First-principles data

We ran r²SCAN on Ca$_3$ZrO$_5$ (space group Cmcm, no. 63) and found that its formation energy from the elements is -3.4 eV atom⁻¹.
We ran r²SCAN+U on BaLaMnF7 (space group Pc) and found that its formation energy from the elements is -3.9 eV atom⁻¹.
We ran r²SCAN on Zn$_3$Hf$_4$N$_4$ (space group P3m1, no. 156) (ISPIN = 1) and found that its formation energy from the elements is -1.1 eV atom⁻¹.
When AgInS2 (space group P21/m) is calculated with r²SCAN, the formation energy from the elements is -0.5 eV atom⁻¹.
We ran HSE on Te8O17F15 (space group P1) and found that its formation energy from the elements is -1.3 eV atom⁻¹.
When Na2TiO3 (A) is measured, the formation enthalpy is -1576.1 kJ/mol (298 K). When Na$_2$TiO$_3$ (space group Pca2$_1$, no. 29) is calculated with r²SCAN, the formation energy from the elements is -2.6 eV atom⁻¹.
When HfTeSe$_4$ (space group Cmc2$_1$, no. 36) is calculated with r²SCAN+rVV10, the formation energy from the elements is -0.8 eV atom⁻¹.
When LiCrB$_2$O$_4$F$_2$ (space group C2/c, no. 15) is calculated with r²SCAN+U, the formation energy from the elements is -2.7 eV atom⁻¹.
We ran r²SCAN+rVV10 on ZrWMoO7 (space group P1) and found that its formation energy from the elements is -2.7 eV atom⁻¹.
We ran r²SCAN on Na$_3$VO$_4$·3H$_2$O (space group R3, no. 146) and found that its formation energy from the elements is -1.7 eV atom⁻¹.
When xenon dibromide (space group Cmce, no. 64) (ISPIN = 1) is calculated with r²SCAN+rVV10, the formation energy from the elements is 0.4 eV atom⁻¹.
When Cr$_2$GeB (space group P6$_3$/mmc, no. 194) is calculated with r²SCAN, the formation energy from the elements is 0.0 eV atom⁻¹.